baddeleyite-type HfO2, defect pair of a barium-on-hafnium substitution and a tin-on-hafnium substitution, charge -1, spin 1/2, about C1 symmetry, nucleus: Ba with 8 O at 2.38 to 3.21 Å, part of the defect, 4.43 Å from the atom with the most spin / r2SCAN on HSE06 geometries (remark: the isotropic part lacks core polarization) / isotropic ¹³⁷Ba hyperfine coupling a: 88.4 MHz / anisotropic ¹³⁷Ba hyperfine parameter b (A∥ = a + 2b): 26.3 MHz